AuRbS2Zn [C2/m], substitutional As on the S site, 1 in 12 / MACE-MPA-0+D3(BJ) (machine-learned potential) / substitution energy E_sub: 1.6 eV
GaAl2P3 [Pm], S substituting for P (site 4 of 6), 1 in 12 / DFT-PBEsol / substitution energy E_sub: 0.3 eV